DFT results

Within r²SCAN+rVV10, Tl₂Y₂PaS₆ [C2/m, No. 12] is found to have an electron occupation of the 6s subshell per thallium atom of 1.9, a DOS-weighted average of E − E_VBM over occupied Tl 6s states of -5.54 eV, an electron occupation of the 6p subshell per thallium atom of 0.8, an electron occupation of the 4d subshell per yttrium atom of 1.7, an electron occupation of the 6d subshell per protactinium atom of 2.4 and an electron occupation of the 5f subshell per protactinium atom of 1.8. Within r²SCAN+rVV10, NaLiHfBr₆ [P3̄1c, No. 163] is found to have a me* (DOS) of 10 m₀, an effective DOS Nc (T = 300 K) of 8.2e+20 per cm³, a ΔE to next CB of 0.00 eV, a mh* of 2.7 m₀, a density-of-states mass md* for holes of 6.6 m₀ and a NV (300 K) of 4.3e+20 per cm³. Within DFT-HSE06, SrPdGe [P2₁/c, No. 14] is found to have a theoretical band-gap energy of 0.0 eV. Within r²SCAN+rVV10, FrBaSbS₄ [P2₁/m, No. 11] is found to have an energy above the convex hull of 0.0 meV per atom, a volumetric mass density of 4.34 g/cc and a heat of formation with spin-orbit effects included of -1.253 eV per atom.